DFT results

DD-PBE0 on HSE06 geometries run on monoclinic hafnium oxide, Mn_Hf center, charge +1, spin 2, about C1 symmetry, nucleus: O with 1 Mn at 2.07 Å and 3 Hf at 2.20 to 2.54 Å, 2.07 Å from the atom with the most spin (remark: the ground state is unsure) finished: isotropic ¹⁷O hyperfine coupling a = -3.62 MHz, axial ¹⁷O hyperfine coupling b (A∥ = a + 2b) = -4.07 MHz, quadrupole coupling eQVzz/h of ¹⁷O = -2.91 MHz, net spin on the atom (in its Voronoi cell) = 0.082 electrons
PBEsol on HSE06 geometries run on low quartz (silica), F_i–Al_Si pair, charge +1, spin 1/2, about C1 symmetry, nucleus: O with 2 Si at 1.60 to 1.63 Å, 2.52 Å from the atom with the most spin (remark: a lower, rearranged state exists; HSE06, which gave the structure, may spread the hole too far) finished: isotropic ¹⁷O hyperfine coupling a = -6.36 MHz, axial ¹⁷O hyperfine coupling b (A∥ = a + 2b) = -16.4 MHz, quadrupole coupling eQVzz/h of ¹⁷O = -4.30 MHz, net spin on the atom (in its Voronoi cell) = 0.101 electrons
PBEsol on HSE06 geometries run on alpha-alumina [R-3c], C_Al center, charge 0, spin 1/2, about C3 symmetry, nucleus: O with 1 C at 1.40 Å and 3 Al at 1.95 to 2.19 Å, 1.4 Å from the atom with the most spin, mean of 3 alike finished: isotropic ¹⁷O hyperfine coupling a = -31.3 MHz, axial ¹⁷O hyperfine coupling b (A∥ = a + 2b) = -11.5 MHz, quadrupole coupling eQVzz/h of ¹⁷O = -8.72 MHz, net spin on the atom (in its Voronoi cell) = 0.066 electrons
PBEsol on HSE06 geometries run on InGaZnO4 [P2/m], Al on Ga's site next to interstitial F, Ga and Zn ordered in rows, charge +2, spin 3/2, about C1 symmetry, nucleus: O with 1 Ga at 1.84 Å and 1 Al at 1.96 Å, 3.74 Å from the atom with the most spin finished: isotropic ¹⁷O hyperfine coupling a = -8.75 MHz, axial ¹⁷O hyperfine coupling b (A∥ = a + 2b) = -23.6 MHz, quadrupole coupling eQVzz/h of ¹⁷O = -5.84 MHz, net spin on the atom (in its Voronoi cell) = 0.465 electrons
HSE06 run on wurtzite zinc oxide, V_Zn–N_O pair, charge +1, spin 1, about C1 symmetry, nucleus: O with 1 N at 1.24 Å, part of the defect, 1.24 Å from the atom with the most spin finished: isotropic ¹⁷O hyperfine coupling a = -36.9 MHz, axial ¹⁷O hyperfine coupling b (A∥ = a + 2b) = 39.8 MHz, quadrupole coupling eQVzz/h of ¹⁷O = -5.77 MHz, field-gradient asymmetry η = 0.07, net spin on the atom (in its Voronoi cell) = 0.858 electrons, net s spin on the atom (in its PAW sphere) = 0.014 electrons